DFT results

We ran HISS on interstitial hydrogen in low-density amorphous InGaZnO4 (5.24 g/cm³) (remark: a learned potential made the glass; not checked against measurements; in r2SCAN it would probably ionise first at some sites; a larger cell would probably lower r2SCAN's barrier at some sites) and found that its standard deviation among sites of the lowest single-hop barrier for hydrogen hopping from a metal to a hydroxyl, charge state -1 is 0.49 eV.